First-principles data

According to LDA, orthorhombic Ge4Si3Sn (Amm2, no. 38) (-3% biaxial strain in the (001) plane) has an energy relative to the unstrained cell of 18.51 meV/atom and a mean in-plane stress, positive in tension of -4.680 GPa.
According to PBEsol, tetragonal Mg4O5Zn (I4/m, no. 87) (+2% biaxial strain in the (001) plane) has an energy relative to the unstrained cell of 6.529 meV/atom and a mean in-plane stress, positive in tension of 5.556 GPa.
According to PET-MAD-S 1.6 (machine-learned potential), monoclinic dilead trioxide (P2_1/c, no. 14) (+2.4% uniaxial strain along [100]) has an energy relative to the unstrained cell of 3.124 meV/atom and a uniaxial stress, positive in tension of 2.654 GPa.
According to LDA, B3 aluminum monophosphide (+1.5% uniaxial strain along [001], other dimensions held) has an energy relative to the unstrained cell of 1.760 meV/atom and a uniaxial stress, positive in tension of 1.958 GPa.
At the PET-OMat-S (machine-learned potential) level, monoclinic PdPtSi2 (P2_1/m, no. 11) (-1% uniaxial strain along [010]) shows an energy relative to the unstrained cell of 0.576 meV/atom and a uniaxial stress, positive in tension of -1.190 GPa.
At the PET-OMat-S+D3(BJ) (machine-learned potential) level, monoclinic Bi4Sb2Te9 (C2/m, no. 12) (+1.5% biaxial strain in the (001) plane) shows an energy relative to the unstrained cell of 2.334 meV/atom and a mean in-plane stress, positive in tension of 0.746 GPa.
At the PET-MAD-S 1.6 (machine-learned potential) level, alpha-quartz-type gallium(III) arsenate (P3_121, no. 152) (+1.6% biaxial strain in the (10-10) plane, other dimensions held) shows an energy relative to the unstrained cell of 2.103 meV/atom and a mean in-plane stress, positive in tension of 1.480 GPa.
At the MACE-MPA-0 (machine-learned potential) level, In3Ga5N8 (Pm) (+1.5% biaxial strain in the (001) plane, other dimensions held) shows an energy relative to the unstrained cell of 5.517 meV/atom and a mean in-plane stress, positive in tension of 4.336 GPa.
According to PET-OMat-S (machine-learned potential), tetragonal AgLaO7Ta2 (I-4m2, no. 119) (-2% uniaxial strain along [110]) has an energy relative to the unstrained cell of 2.751 meV/atom and a uniaxial stress, positive in tension of -2.913 GPa.
At the Tersoff (force field) level, rhombohedral Ge5Si9 (R3m, no. 160) (+3% biaxial strain in the (10-10) plane, other dimensions held) shows an energy relative to the unstrained cell of 24.05 meV/atom and a mean in-plane stress, positive in tension of 5.757 GPa.
At the PET-OMat-S+D3(BJ) (machine-learned potential) level, Ba2ZrTiO6 (P4/mmm) (+1% biaxial strain in the (100) plane) shows an energy relative to the unstrained cell of 2.811 meV/atom and a mean in-plane stress, positive in tension of 3.181 GPa.
At the TPSS level, tetragonal AlAs3Ga2 (I-4m2, no. 119) (+1% uniaxial strain along [110]) shows an energy relative to the unstrained cell of 0.513 meV/atom and a uniaxial stress, positive in tension of 0.768 GPa.
According to LDA, Si3Sn (P-4m2) (+1.6% biaxial strain in the (001) plane, other dimensions held) has an energy relative to the unstrained cell of 6.419 meV/atom and a mean in-plane stress, positive in tension of 2.716 GPa.
At the MACE-MPA-0 (machine-learned potential) level, rhombohedral BiH6Na (R-3, no. 148) (+1.5% biaxial strain in the (0001) plane, other dimensions held) shows an energy relative to the unstrained cell of 0.816 meV/atom and a mean in-plane stress, positive in tension of 0.585 GPa.
At the PET-MAD-S 1.6 (machine-learned potential) level, Sn2Ge2SSe3 (R-3m) (+0.8% biaxial strain in the (0001) plane) shows an energy relative to the unstrained cell of 0.786 meV/atom and a mean in-plane stress, positive in tension of 0.624 GPa.
At the r2SCAN+D3(BJ) level, trigonal MoS2Se2W (P3m1, no. 156) (-4.5% biaxial strain in the (0001) plane) shows an energy relative to the unstrained cell of 70.63 meV/atom and a mean in-plane stress, positive in tension of -14.16 GPa.
According to PET-OMAD-S (machine-learned potential), a nanosheet of Hf2Se3Te (+2.4% biaxial strain in its plane) has an energy relative to the unstrained cell of 8.824 meV/atom and a mean in-plane stress, positive in tension of 1.408 N/m.
At the MACE-MPA-0 (machine-learned potential) level, Fe2PtNi (Cmmm) (+1.5% biaxial strain in the (010) plane) shows an energy relative to the unstrained cell of 3.748 meV/atom and a mean in-plane stress, positive in tension of 3.080 GPa.
According to PBE, tetragonal niobium(III) nitride (I4_1md, no. 109) (-1.5% biaxial strain in the (001) plane) has an energy relative to the unstrained cell of 12.51 meV/atom and a mean in-plane stress, positive in tension of -12.24 GPa.
According to PBEsol, Ga3AlAs3Sb (P3m1) (+2.4% biaxial strain in the (10-10) plane) has an energy relative to the unstrained cell of 10.29 meV/atom and a mean in-plane stress, positive in tension of 2.915 GPa.
At the PBE level, orthorhombic AlGaN5Sc3 (Imm2, no. 44) (+1.5% biaxial strain in the (010) plane) shows an energy relative to the unstrained cell of 5.769 meV/atom and a mean in-plane stress, positive in tension of 5.620 GPa.
According to PET-MAD-S 1.6 (machine-learned potential), ZrTiO4 (Pmma) (-3% biaxial strain in the (001) plane) has an energy relative to the unstrained cell of 18.90 meV/atom and a mean in-plane stress, positive in tension of -7.878 GPa.
According to PET-OMat-S (machine-learned potential), a sheet of SnSb2Te4 (+1.6% biaxial strain in its plane) has an energy relative to the unstrained cell of 3.083 meV/atom and a mean in-plane stress, positive in tension of 1.235 N/m.
According to MEAM (force field), orthorhombic CoFe4 (Fmmm, no. 69) (-2% uniaxial strain along [010]) has an energy relative to the unstrained cell of 3.153 meV/atom and a uniaxial stress, positive in tension of -4.243 GPa.